At the B3LYP-D4/C-PCM with no outer waters level, [SiF4(OH)2]²⁻(aq) (octahedral, singlet) shows an O–H bond length for the most positively charged H of 0.966 Å, a zero-point energy of 98.9 kJ mol⁻¹ and a CN_Si of 6.
According to RPBE on r²SCAN geometries, one impact of a neutral 15 eV Ar atom on bare Mo(110) (incident along the normal, aimed at a point 0.1 Å from the middle of the widest gap between the top atoms, on a line that passes 1.56 Å from Mo at the top and 1.72 Å from Mo at the top, slab at 0 K, at the moment of the greatest force on the projectile) (remark: not checked against measurements; one trajectory, not a mean) has a potential energy U, with U = 0 for the slab at rest and the projectile infinitely far away of 11.12 eV.
According to HSE06, near-interfacial Si-site C in the SiO2/4H-SiC(1-100) system (1.1 Å into the 4H-SiC from interface 1, at a site bonded to 3 C + 1 O) (remark: one site in one model; one charge is only metastable; this method missed its lab check; includes rebonding) has a vertical transition level for charge +1 to 0 above the VBM of 4H-SiC of 1.53 eV, a Franck-Condon relaxation energy in charge state 0 after the vertical transition from +1 of 1.71 eV and an offset ΔQ of the potential energy minima in the configuration coordinate diagram, +1/0 of 3.3 amu^½ Å.
At the transition-state theory on rev-vdW-DF2//r²SCAN+rVV10 level, the reaction O-H* + Hf(NO3)4 → O-Hf(NO3)3* + HNO3 on amorphous Ta2O5 with 4.7 OH per nm² (1.27 nm² cell, gas at 10 Pa) (remark: this method missed its lab check on sticking probabilities; one patch of a glass that a learned potential made; the saddle may be that of another motion; the slab has a lower form) shows an E_a(from adsorbed state, 250 °C) in the Arrhenius rate law of 1.24 eV, a log10(k/s⁻¹) from the adsorbed state at 250 °C of 2.0, a base-10 logarithm of the reverse rate coefficient in s⁻¹ at 250 °C of 11.6 and a log10 of the reaction probability at 250 °C of -0.3.
At the r²SCAN+rVV10 level, antipolar Pbca-Hf0.5Zr0.5O2 with 3.12% of the host cations replaced by indium and 3.12% by tantalum (stress-free, one quasi-random Hf15Zr15InTaO64 cell) shows a cell volume normalised by the number of cation sites of 33.22 Å³.
At the ωB97X-D3(BJ) level, the gas-phase abstraction PtCl2(CO)2 + H → PtCl(CO)2 + HCl shows a charge on Pt in the first product from Hirshfeld population analysis of 0.23 e, a H–Cl internuclear separation for the new bond in the second-listed product of 1.28 Å and a Mayer bond order of the second product's new hydrogen–chlorine bond of 0.99.
At the HSE06+rVV10 on r²SCAN+rVV10 geometries level, one Au atom on a free-standing 1H-MoS2 sheet with a MoS3 vacancy complex cut from the top side, three S neighbours of the missing Mo being absent (remark: not checked against measurements; a trap on the path costs more to leave; from below, a trap on the path costs more to leave; leaving the opening costs more) shows a crossing barrier from the upper face to the lower face, with the landed adatom as initial state of 0.17 eV and a bottom-to-top penetration barrier (E_b) from the as-landed adsorbed state of 0.10 eV.
At the detailed balance with unit sticking on optB88-vdW//rev-vdW-DF2 level, CH3NH2 adspecies on the Si termination of CoSi2(111) (remark: the same calculation in rev-vdW-DF2 missed its lab check on binding energies) shows a common logarithm of the desorption rate coefficient k_des in s⁻¹ at 200 °C of 5.3, a common logarithm of the desorption rate coefficient k_des in s⁻¹ at 300 °C of 7.2 and a common logarithm of the desorption rate coefficient k_des in s⁻¹ at 400 °C of 8.5.